Computed values

orthorhombic TiTaSi<sub>4</sub> in #22 / DFT (r2SCAN) / net spin moment: 0.00 Bohr magnetons per atom